monoclinic Cl$_6$MgMn$_2$ (C2/m), neutral interstitial copper atom, supercell size: 36 atoms / optB88-vdW (remark: not the ground state) / total spin moment per cell: 39 μB / highest spin moment of any atom: 4.560 μB